Calculated properties

PBEsol+DMFT predicts that La4Ni4Ge2AsP (Imm2, No. 44) has a maximum long-time d-shell magnetic moment in the paramagnetic phase of 0.074 μ_B, a largest equal-time local magnetic moment of any d shell of 1.009 μ_B and a m*/m_band of 1.212.